Within PBEsol, SnGe4 (#8) is found to have an average DOS within approximately ±0.4 eV of the Fermi level of 0.064 states/eV per atom.